DFT results

r²SCAN run on Rh5InAl4 [P4/mmm] finished: average volume per atom = 13.9 Å³ per atom
PET-OMAD-S (machine-learned potential) run on Sn5S4Te [C2/m] finished: E_f = -0.41 eV per atom
r²SCAN run on Ca2Cu2In [Immm] finished: density = 4.801 g/cc, mean NN distance = 2.766 Å, length of lattice vector a = 4.367 Å, unit cell dimension b = 5.714 Å, c-axis length = 8.928 Å, average distance from the Cu site to its 3 nearest neighbors = 2.636 Å
HSE06 run on InAsO4 [I4_1/a] finished: density = 6.454 g/cc, mean NN distance = 1.778 Å, length of lattice vector a = 4.816 Å, c-axis length = 11.26 Å, average distance from the In site to its 8 nearest neighbors = 2.297 Å
N12 run on La4Se3S3 [Pmc21] finished: average volume per atom = 25.8 Å³ per atom
PBEsol run on Pb3Be2S5 [R-3m] finished: wavenumber of the lowest-lying optical phonon at the Brillouin zone centre (negative if imaginary) = -139.6 cm⁻¹
B1WC run on AgC2N3 [Pnma], uniaxially strained by -2% along [001] finished: computed E_g = 4.90 eV
r2SCAN+SOC run on LiAl3 [Cmmm], using the ZnAl3 cell parameters finished: DOS within ~0.2 eV of E_F = 0.366 states/eV per atom, average Fermi velocity = 11.23 10⁵ m/s
r²SCAN run on InAlPAs [R3m], (0001)-plane biaxial strain: +3% finished: average volume per atom = 25.3 Å³ per atom
AM05 run on LiTlZrF6 [P312], -3% biaxial strain in the (0001) plane finished: average volume per atom = 17.1 Å³ per atom
SevenNet-l3i5 (machine-learned potential) run on Sr2ThLi2Se5 [C2/m] finished: Voigt–Reuss–Hill shear modulus = 19.11 GPa, E_VRH = 49.43 GPa, Poisson's ratio (Hill) = 0.293, aggregate compressional wave velocity V_P = 3.579 km/s, transverse wave speed c_T in a polycrystalline solid = 1.936 km/s, Debye temperature (elastic) = 215.6 K
PBEsol run on K2PbZrTe4 [P2/m] finished: Debye temperature (elastic) = 182.7 K
r²SCAN run on Sr2MgZn [Cmmm] finished: average volume per atom = 32.9 Å³ per atom
HSE06 run on Ti3Mo5 [Im-3m] (remark: doubtful: it includes the strain energy of another functional's geometry) finished: E_f = 0.00 eV per atom
PBEsol run on W2RuPt [P4/mmm] finished: elastic stiffness c13 = 227.2 GPa, elastic stiffness c33 = 554.4 GPa, elastic stiffness c44 = 225.3 GPa, Poisson's ratio (Hill) = 0.269, aggregate compressional wave velocity V_P = 5.576 km/s, transverse wave speed c_T in a polycrystalline solid = 3.135 km/s
HSE06 run on Pd [Fm-3m], +1.6% uniaxial strain along [111] finished: computed E_g = 0.00 eV; vs lab value: unstrained Pd (Fm-3m): band gap 0 eV (a metal, no gap)
PBEsol run on NbPt2 [Immm], uniaxially strained by +2% along [010] finished: DOS within ~0.2 eV of E_F = 0.527 states/eV per atom, average Fermi velocity = 6.399 10⁵ m/s, strain energy = 4.536 meV/atom, uniaxial stress (+ tensile, − compressive) = 4.751 GPa
optB88-vdW run on LuSc2S4 [C2/m] finished: DOS within ~0.4 eV of E_F = 0.330 states/eV per atom
PBEsol run on CsLiGeF6 [P312] finished: m_e* = 0.67 m_e
LDA run on YScP2 [R-3m] finished: average volume per atom = 19.5 Å³ per atom
HSE06 run on PbTe [P63/mmc] finished: computed E_g = 0.43 eV; vs lab value: PbTe (Fm-3m): band gap 0.31 eV (direct)
HSE06 run on ZrAuGa [P6_3mc] finished: computed E_g = 0.00 eV
WC run on Ca4PbTe5 [I4/mmm] (remark: doubtful: it includes the strain energy of another functional's geometry) finished: E_f = -1.46 eV per atom
HSE06 run on AgCoSeS [Cm] finished: average volume per atom = 18.6 Å³ per atom
PET-MAD-S 1.6 (machine-learned potential) run on SrMgAl4 [P6/mmm], uniaxially strained by -1% along [11-20] finished: average volume per atom = 22.3 Å³ per atom
PET-MAD-S 1.6 (machine-learned potential) run on In2Ge2Ga2Te3Se3 [Amm2] finished: average volume per atom = 25.6 Å³ per atom
TPSS run on CaRuO3 [Cmcm] (remark: doubtful: a missing or small moment may come from starting with too little spin, or none) finished: DOS within ~0.2 eV of E_F = 0.598 states/eV per atom
PET-OMat-S (machine-learned potential) run on W8AlB3 [P422] finished: Debye temperature (elastic) = 406.3 K
r2SCAN0 run on Al2PAs [P-4m2], (110)-plane biaxial strain: -3% finished: computed E_g = 2.75 eV
LDA run on BaSr2H3O3Br3 [R3] finished: computed E_g = 3.93 eV
PBEsol run on RuCuGa2 [P4/mmm], using the RuIrGa2 cell parameters finished: mean NN distance = 2.598 Å, average distance from the Cu site to its 8 nearest neighbors = 2.598 Å
HISS run on Be2Cd2S3Te [R3m] finished: computed smallest valence-to-conduction band gap at the same k-point = 2.337 eV, directionally averaged hole effective mass (harmonic mean) = 0.381 m_e